Calculated properties

compound	case	theory	remark	⁶⁷Zn NQCC (C_Q) [MHz]
amorphous InGaZnO4 generated with a cooling rate of 270 K/ps	Zn atom (bonded to 4 O at 1.92 to 2.07 Å), pristine structure from quench run 8	LAK on r2SCAN geometries	such values missed their lab check; a learned potential made the glass; the sign means little, as η is near 1	20.8